1. C8H12Cl6N6O2Sn (P-1, #2): r2SCAN+rVV10 2p orbital population per O atom (occupied states) 4.7, occupied O 2p band center relative to the valence band maximum -3.04 eV, 2p orbital population per N atom (occupied states) 3.7, occupied N 2p band center relative to the valence band maximum -5.87 eV, 1s orbital population per H atom (occupied states) 0.5, occupied H 1s band center relative to the valence band maximum -6.90 eV
2. Sr4Pd4O11 (strontium palladium oxide) (Pm, #6): DFT (r2SCAN) theoretical E_g (direct) 0.36 eV